Computed values

| Crystal | System | Theory | Remark | Result |
|---|---|---|---|---|
| N dopant at the O site of amorphous In-Zn-O with cation ratio In:Zn = 1:2 | at an O site originally bonded to Zn at 2.00 Å, In at 2.08 Å, Zn at 2.09 Å, In at 2.09 Å, Fermi level at the conduction band minimum, against ½N2 and ½O2 | HISS | a learned potential made the glass; not checked against measurements, and a related check on crystals missed; one site in one model; may include the glass's own relaxation | defect formation energy, q = +1 5.31 eV; defect formation energy, q = -1 3.80 eV |
| F_O in amorphous In-Ga-Zn-O (In:Ga:Zn = 1:1:2) | at an O site originally bonded to Ga at 1.84 Å, Ga at 1.88 Å, Zn at 1.97 Å, Fermi level at the conduction band minimum, against ½F2 and ½O2 | HSE06 | a learned potential made the glass; not checked against measurements; one site in one model; includes a lasting rearrangement of the glass | defect formation energy, q = +1 -0.65 eV |
| MoBr2 adsorbate on Mo(321) | - | RPBE//rev-vdW-DF2 | the same calculation in rev-vdW-DF2 missed its lab check; some starts fell apart, so it may be short-lived | formation energy relative to Mo(s), HBr(g) and H2(g) -3.43 eV |
| interstitial oxygen in low-density amorphous InGaZnO4 (5.53 g/cm³) | at a site where it rests at charge 0 as a peroxide ion, with O bonded to Zn at 2.06 Å, Ga at 2.23 Å, In at 2.43 Å, and O bonded to Zn at 2.03 Å, In at 2.19 Å, Fermi level at the conduction band minimum, against ½O2 | HSE06 | a learned potential made the glass; not checked against measurements, and a related check on crystals missed; one site in one model | defect formation energy, q = 0 0.86 eV; defect formation energy, q = -2 -0.96 eV |